When the cubic VN(100)/trigonal La2O3(0001) contact is calculated with r2SCAN+rVV10 with HSE06 band edges (remark: this method failed a lab check: a barrier's change between two metals on one substrate), the n-type SBH is 2.11 eV and the p-type SBH is 3.16 eV.
When AlN(000-1) contacted by VNi2Ga is calculated with r2SCAN with HSE06 band edges (remark: this method failed its lab check), the n-type SBH is 2.53 eV and the p-type SBH is 3.08 eV.